Calculated properties

With r²SCAN-D4//ωB97X-D3(BJ), we obtain for the reactant complex of the gas-phase abstraction BBr3 + SiH3 → BBr2 + SiH3Br (doublet) (remark: not checked against measurements) an enthalpy at 298 K relative to the separated reactants of -54.2 kJ/mol. Calculations on methoxo(methyl)bis(methylcyclopentadienyl)hafnium adsorbed on a full inhibitor layer of acetic acid (bound by AcOH + OH* → C2H3O2* + H2O; 3.4 per nm²) on OH-terminated amorphous SiO2 (4.1 OH nm⁻²) (in-plane cell area 1.45 nm²) with transition-state theory on optB88-vdW//r²SCAN+rVV10 (remark: not checked against measurements; one patch of a glass that a learned potential made; the slab has a lower form; with estimated vibrations) yield a Arrhenius activation energy of molecular desorption (250 °C) of 1.02 eV, a log10 of the rate constant of molecular desorption in s⁻¹ (150 °C) of 6.6, a log10 of the rate constant of molecular desorption in s⁻¹ (250 °C) of 8.9 and a log10 of the rate constant of molecular desorption in s⁻¹ (350 °C) of 10.5. With HSE06, we obtain for a C atom occupying an O lattice site (CO) in MgO (charge +3, spin 1/2, about Cs symmetry, nucleus: Mg with 6 O at 1.99 to 2.15 Å and 1 C at 2.40 Å, 2.4 Å from the atom with the most spin) (remark: this charge is never the stable one; the isotropic part lacks core polarization) an isotropic ²⁵Mg hyperfine coupling a of -1.13 MHz and an axial ²⁵Mg hyperfine coupling b (A∥ = a + 2b) of -0.24 MHz. With LAK with a full core hole on r²SCAN geometries, we obtain for an O atom (neighbours Ga at 1.91 Å (which has 4 O), Zn at 2.02 Å (4 O), In at 2.04 Å (5 O), In at 2.41 Å (6 O)) in amorphous InGaZnO4 (defect-free, quenched sample 3, 1 eV broadening, energy scale calibrated to ZnO's measured peak) (remark: not checked against measurements; a learned potential made the glass) a peak cross-section of the O K-edge absorption (1st of 3 peaks) of 0.87 Mb, a peak cross-section of the O K-edge absorption (2nd of 3 peaks) of 0.82 Mb and a peak cross-section of the O K-edge absorption (3rd of 3 peaks) of 0.83 Mb. Calculations on a Zr atom (in C4H14N3Zr; bonded to 3 N, and to 2 N of the surface) of the adsorbed product of the step N-Zr(NMe2)3* + NH3 → N-Zr(NH2)(NMe2)2* + HNMe2 (earlier: Zr(NMe2)4 binds at N-H and loses NMe2 as HNMe2) on NH2/NH-terminated β-Si3N4(0001) with 6.0 NH2 nm⁻² and 6.0 NH nm⁻² (areal coverage of 0.67 per square nanometer) with r²SCAN on r²SCAN+rVV10 geometries (remark: the product may have lower forms) yield a Bader charge of Zr (ground state) of 2.42 e, a Bader charge of Zr (with the core hole, counting its charge) of 2.34 e and an adsorbate's gain of Bader electrons with the core hole (which overstates the charge transfer) of 0.37. Calculations on Al/Ni(111) (single adatom) with r²SCAN+rVV10 (remark: this method missed its lab check on barriers) yield a hopping diffusion barrier in the easiest direction of 0.083 eV. Calculations on a 5-layer stack of WSe2 in AbA BaB CbC BaB AbA stacking (site order: bottom to top, uppercase = anion) with r²SCAN+rVV10 (remark: not checked against measurements) yield a conduction band minimum relative to the vacuum above (at 0.53 of the way from Γ to K) of -3.842 eV, a share of the conduction band minimum on layer 1 from the bottom of 9 %, a share of the conduction band minimum on layer 2 from the bottom of 23 %, a share of the conduction band minimum on layer 3 from the bottom of 36 %, a share of the conduction band minimum on layer 4 from the bottom of 23 % and a share of the conduction band minimum on layer 5 from the bottom of 9 %. Calculations on a threefold-coordinated Si atom (O_3≡Si•) near the interface of SiO2 on polar 4H-SiC faces (4.6 Å into the amorphous SiO2 from interface 1, the Si face, (0001), of 4H-SiC against SiO2, total charge 0, reaction: Si• + H2O → Si-OH + H) with HISS (remark: one path at one site in one model; not checked against measurements) yield a reaction energy (final less initial state) of -0.60 eV. Calculations on a Ge dangling bond backed by two Si and one Ge near the interface of SiO2 on relaxed Si0.75Ge0.25(001) (0.9 Å into the Si0.75Ge0.25 from interface 1, total charge 0, reaction: Ge• + H2 → Ge-H + H) with LC-ωPBE (remark: one path at one site in one model; the released atom ends up bonded, not free; an end point may not be fully relaxed; the same calculation in HSE06 missed its lab check) yield a forward barrier of 1.39 eV, a reverse barrier of 0.56 eV and a reaction energy (final less initial state) of 0.83 eV. Calculations on a free-standing (011) slab of polar orthorhombic (Pca21) ZrO2 with 8 cation layers (c-axis polarization, 38 Å² cell, 4 H2O added to each surface, 1 H⁺ relocated from the positively poled to the negatively poled surface) with r²SCAN+rVV10 (remark: not checked against measurements) yield a surface energy (mean of both faces, relative to the crystal and free H2O at 0 K) of -0.44 J/m², an energy relative to the bulk monoclinic (P21/c) phase and free H2O at 0 K of -96.4 meV per cation and an energy of the crystal that it was cut from relative to the bulk monoclinic (P21/c) phase of 34.8 meV per cation. With HSE06+rVV10 on r²SCAN+rVV10 geometries, we obtain for one Ru adatom on freestanding intact graphene with the in-plane lattice expanded by 6% biaxially (remark: the same calculation in r2SCAN+rVV10 missed its lab check) a binding energy (at its deepest site, against the free atom, positive if bound) of 2.13 eV and an energy relative to the free atom (at the transition state for passing through) of 1.25 eV. Calculations on a surface Al atom (bonded to 9 Al, and to O of the adsorbate; 0.2 Å above the adsorbate-free surface's top heavy atom) beside the adsorbed product of the step MoO2Cl2 → MoO2Cl* + Cl* on clean (111) surface of aluminum (areal coverage of 0.91 per square nanometer) with r²SCAN ΔSCF on r²SCAN+rVV10 geometries (remark: its lab check passed, but had no case like this; not fully relaxed in its magnetic state; the product may have lower forms) yield a core-level Al 2p3/2 binding energy (from the Fermi level, calibrated to one measured line) of 72.84 eV, a core-level Al 2p3/2 binding-energy shift (relative to the substrate's own line) of 0.19 eV, an initial-state part of the Al 2p3/2 shift (relative to the substrate's own line) of 0.01 eV and a final-state (screening) part of the Al 2p3/2 shift (relative to the substrate's own line) of 0.18 eV. With ωB97M-V//ωB97X-D3(BJ), we obtain for the gas-phase dissociative electron attachment e⁻ + InMe2(NEtMe) → InMe2 + NEtMe⁻ (remark: not checked against measurements) a thermochemical threshold energy at 0 K of 2.10 eV. With LAK on r²SCAN geometries, we obtain for an O atom (bonded to 3 Ga; 2.59 Å from the defect) at interstitial H (charge -1; as H on metal; nearest metals Ga at 1.5 Å, Zn at 1.7 Å, Ga at 2.9 Å, Ga at 3.3 Å and Ga at 3.4 Å) in non-crystalline In–Ga–Zn oxide with [In]:[Ga]:[Zn] = 1:4:1 (remark: such values missed their lab check; a learned potential made the glass; usually not the lowest form at this charge) a quadrupole coupling C_Q of ¹⁷O of 4.78 MHz. With r²SCAN+rVV10, we obtain for FE HfO2(111) (Pca2_1) between Si-terminated CoSi2(111) plates with no voltage across them (6 cation planes thick, fluorite-type CoSi2 strained to fit the film, abrupt single-domain model, polarization counted from cubic fluorite, at the interface that the polarization points away from) (remark: not checked against measurements; the electrode is strained by up to 5.3%) an areal density of contacts from the film's O to the electrode's Si of 6.7 per nm², a shortest length of contacts from the film's O to the electrode's Si of 1.69 Å, a mean length of contacts from the film's O to the electrode's Si of 1.75 Å, an areal density of contacts from the film's Hf to the electrode's Si of 20.1 per nm², a shortest length of contacts from the film's Hf to the electrode's Si of 3.08 Å and a mean length of contacts from the film's Hf to the electrode's Si of 3.27 Å. Calculations on a 5-atom Ir cluster on W(110) (lowest form found, unreacted with the surface) with RPBE (remark: the same calculation in r2SCAN+rVV10 missed its lab check) yield a binding energy per atom against isolated adatoms (positive if bound) of 0.15 eV, an energy to detach one atom as an isolated adatom of 0.30 eV, an energy per atom relative to the bulk metal of -0.62 eV, a binding energy per atom against free atoms (positive if bound) of 7.15 eV and an energy to split into adsorbed clusters of 3 and 2 atoms of 0.67 eV.